Simulation summary

tetragonal Ba2K5Sb3 in I4/mmm | PET-MAD-S 1.6 (machine-learned potential) | ΔEf -0.8 eV atom⁻¹
(11-20)-oriented trigonal GeSeSn2Te2 surface in P3m1, 6.4 Å thick film | revPBE | conduction band minimum below the vacuum level 4.0 eV
orthorhombic NbO8TaY2 in C222 | PBE | theoretical bandgap energy 2.1 eV
(010)-oriented rhombohedral Al3Cu surface in R-3m, 5.6 Å thick film | r2SCAN | theoretical bandgap energy 0.0 eV
monoclinic GaInN6ScY3 in Cm | PBEsol | ΔEf -1.2 eV atom⁻¹
GaAlN2 in P3m1, (11-20) surface, 9.4 Å film | PBEsol | theoretical bandgap energy 2.3 eV
VNbN2 in Cmc21, (110) surface, 11.8 Å film | PBEsol | average nearest-neighbour interatomic distance 2.072 angstrom | vertical distance between the film's topmost and bottommost nuclei 10.75 angstrom | shortest nearest-neighbor distance 2.021 angstrom
monoclinic Bi3SbTe6 in Pm, nanosheet, 1 layer thick | LDA | valence band maximum below the vacuum level 4.6 eV
trigonal Ag2F (silver subfluoride) in P-3m1, (10-10) face, 10.0 Å thick film | PBE (remark: doubtful: it includes the strain energy of another functional's geometry) | E_surf 0.5 J m⁻²
MoP in P-6m2, (11-20) surface, 4.8 Å film | LDA | mean density of states in a window of roughly ±0.2 eV centred on EF 0.414 states/eV per atom
WCr2P3 in P-6m2, (11-20) surface, 9.3 Å film | PBEsol (remark: doubtful) | workfunction 4.8 eV
spinel Zn2SnO4 in Fd-3m, neutral Zn vacancy, 28-atom cell | r2SCAN | avg. 1NN radial relaxation around the defect (+ outward, − inward) 0.166 angstrom | displacement d_max of the most displaced host atom 0.257 angstrom
Al2SeS in Pmn21, (100) surface, 7.5 Å film | r2SCAN | valence band maximum below the vacuum level 6.2 eV
trigonal AlIn3Se3Te in P3m1 | PBE+D3(BJ) | V/N 30 Å³ per atom
rhombohedral ordered Ge0.125Si0.875 in R3, Sb-for-Ge substitution, on 1 of 4 sublattice sites | PBEsol | unit-cell parameter a 9.445 angstrom | length of lattice vector c 5.751 angstrom | average of the 4 shortest interatomic distances from the doping site 2.604 angstrom | relative variation of the volume per atom 1.241 %
(0001)-oriented beta-silicon nitride surface, 5.8 Å thick film | PBE+D3 (remark: doubtful: it includes the strain energy of another functional's geometry) | E_surf 2.9 J m⁻² [experiment: Si3N4 (phase not stated): mean surface energy 1.8 J/m² (powder, clean, not oxidised)]
rhombohedral Cl2HfN2Zr in R3m, nanosheet, 1 layer thick | PBE+D3(BJ) | conduction band minimum below the vacuum level 4.6 eV
Sn3S4TeSe in P3m1 | MACE-MPA-0 (machine-learned potential) (remark: doubtful: it includes the strain energy of another functional's geometry) | alloy formation enthalpy from the P3m1 parent compounds Sn3S4Se2 and Sn3S4Te2 -1.205 meV/atom
Ge2SiN4 in R3m, Ga substituting for Si (6-fold site), 1 in 4 | MACE-MPA-0 (machine-learned potential) | ΔE_sub 1.9 eV
InGaSe2 in R3m, sheet, 4 layers | BLYP+D3(BJ) | theoretical bandgap energy 0.4 eV
Sc3InN4 in P4/mmm, (110) surface, 11.4 Å film | LDA | conduction band minimum below the vacuum level 3.3 eV
trigonal C5Hf2Si3 in P3m1, P-for-C substitution (site 5 of 5), on 1 of 15 sublattice sites | PBEsol | unit-cell parameter a 3.290 angstrom | length of lattice vector c 13.78 angstrom | average of the 4 shortest interatomic distances from the doping site 2.269 angstrom | relative variation of the volume per atom 3.385 %
monoclinic ordered ZrGe0.5Si1.5 in C2 | PBEsol | unit-cell parameter a 5.093 angstrom | length of lattice vector c 5.164 angstrom | crystallographic density Dx 5.678 g/cm³ | average nearest-neighbour interatomic distance 2.663 angstrom | mean Zr–neighbor distance (10 nearest neighbors) 2.832 angstrom
monoclinic O6Pb2SSe in Pm | PBEsol | mean S–neighbor distance (3 nearest neighbors) 1.545 angstrom | mean Se–neighbor distance (3 nearest neighbors) 1.725 angstrom